freestanding (101)-oriented Hf0.5Zr0.5O2 thin film 8 cation layers thick, cut from the ferroelectric orthorhombic Pca2_1 phase, c as the polar axis, Hf and Zr alternating plane by plane, 3 O removed from each face of the 37 Å² slab cell with 2 F added for each one by r²SCAN+rVV10 (remark: not checked against measurements) => change from the bulk in the spacing between cation layers 7 and 8 (counted from the polarization's positive face) -5.7 %
freestanding (001)-oriented ZrO2 thin film 8 cation layers thick, cut from the ferroelectric orthorhombic Pca2_1 phase, polar c axis, 2 O replaced by 2 F apiece on each surface per 27 Å² cell, faces labeled by the as-cut polarization by r²SCAN+rVV10 (remark: not checked against measurements; the film left that phase as it relaxed, and what it became depends on the search) => change from the bulk in the spacing between cation layers 7 and 8 (counted from the polarization's positive face) 11.0 %
freestanding (101)-oriented HfO2 thin film 8 cation layers thick, cut from the ferroelectric orthorhombic Pca2_1 phase, polar c axis, 3 HCl adsorbed on each surface per 36 Å² cell, surfaces labeled by the as-cut polarization by r²SCAN+rVV10 (remark: not checked against measurements; the film left that phase as it relaxed, and what it became depends on the search) => change from the bulk in the spacing between cation layers 7 and 8 (counted from the polarization's positive face) 6.7 %